DFT results

At the PBEsol level, Sc3MgN4 (Pm-3m, No. 221) shows a shear modulus of elasticity of 125 GPa and a Young modulus of 308 GPa. According to r2SCAN+rVV10, Sr2Ba2AsPH2 (P21, No. 4) has a crystal density of 4.19 g/cm^3, an energy above the convex hull of competing phases of 30 meV/atom and an E_coh of 3.53 eV/atom. At the r2SCAN level, Ta16TiZr3N24 (C2/m, No. 12) shows a crystal density of 11.93 g/cm^3, an energy above the convex hull of competing phases of 110 meV/atom, an E_coh of 7.36 eV/atom and a Fermi-level density of states of 0.12 per eV per atom. According to RPBE, Tl5CdZrLu (P4/mmm, No. 123) (compare: mixture) has a volume calculated with the RPBE functional of 26.22 Å³/atom and a formation energy computed using the RPBE functional of 0.003 eV/atom.